DFT-HSE06 predicts that a Rh7Ni2(10-10) slab [P-31m] (film thickness 7.9 Å) (remark: doubtful: it includes the strain energy of another functional's geometry) has a surface formation energy of 2.08 J/m2.